Simulation summary

Within PET-OMat-S (machine-learned potential), monoclinic Ti<sub>7</sub>FeIn<sub>4</sub>N<sub>4</sub> in C2/m (short dopant–dopant distance) is found to have a pair interaction energy (negative = attractive) of 0.086 eV.
Within DFT-PBEsol, Ga12Al6O2N13As3 in P3 (far pair) (remark: doubtful: the cells may differ in a second way, such as a distortion that only some of them made, so their differences needn't come from the stated change) is found to have a pair interaction energy (negative = attractive) of -1.988 eV.
Within DFT-HSE06, SrMo6PS7 in P1 (close pair) (remark: doubtful: it includes the strain energy of another functional's geometry) is found to have a pair interaction energy (negative = attractive) of -1.245 eV.
Within r²SCAN-L, triclinic Hf<sub>9</sub>TiN<sub>4</sub> in P-1 (intermediate pair) (remark: doubtful: it includes the strain energy of another functional's geometry) is found to have a pair interaction energy (negative = attractive) of -0.073 eV.
orthorhombic Ca<sub>2</sub>La<sub>2</sub>Ag<sub>8</sub>Si<sub>7</sub>Ge in Imma (well-separated dopants) was studied in DFT-HSE06 (remark: doubtful: it includes the strain energy of another functional's geometry), where its pair interaction energy (negative = attractive) equals -0.003 eV.
Within r²SCAN+D3(BJ)-ATM, triclinic Bi<sub>3</sub>Sb<sub>9</sub>Se<sub>10</sub>Cl<sub>2</sub>Te<sub>6</sub> in P1 (intermediate pair) (remark: doubtful: the cells may differ in a second way, such as a distortion that only some of them made, so their differences needn't come from the stated change) is found to have a pair interaction energy (negative = attractive) of -0.062 eV.
Within DFT-HSE06, monoclinic Pd<sub>7</sub>AuIn<sub>4</sub> in Cm (well-separated dopants) (remark: doubtful: it includes the strain energy of another functional's geometry) is found to have a pair interaction energy (negative = attractive) of 0.127 eV.
triclinic Y<sub>3</sub>MnAlPS<sub>6</sub> in P1 (short dopant–dopant distance) was studied in HSE12 (remark: not the ground state; doubtful: it includes the strain energy of another functional's geometry), where its pair interaction energy (negative = attractive) equals 0.721 eV.